{"compound": "substitutional Br at the Al site 4.2 Å below the Al/Ni-terminated NiAl(110) surface", "method": "r2SCAN+rVV10 on rescaled rev-vdW-DF2 geometries", "remark": "the same calculation in rev-vdW-DF2 missed its lab check on pure metals", "substitution energy (Br taken from gaseous HBr minus ½ H2, Al returned to solid Al) [eV]": 4.95}
{"compound": "substitutional Mg at a top-layer Si site of Co/Si-terminated CoSi(100)", "method": "rev-vdW-DF2", "remark": "this method missed its lab check on pure metals; the clean slab may be magnetic", "substitution energy (Mg taken from solid Mg, Si returned to solid Si) [eV]": 0.71}